r²SCAN gives In4Te2S (space group #18) (temperature: 300, doping: 19) a complexity factor with 10¹⁹ electrons per cm³ at 300 K of 0.9, a ratio of the best axis's peak power factor with electrons at 300 K to the worst axis's at that doping of 1.4, a complexity factor with 10¹⁹ holes per cm³ at 300 K of 1.1 and a ratio of the best axis's peak power factor with holes at 300 K to the worst axis's at that doping of 2.4.